Simulation summary

HISS run on NbPd2Cu (P4/mmm) (remark: doubtful: it relaxed to a cell whose proportions differ from the given one's by over 8%) finished: calculated band gap = 0.00 eV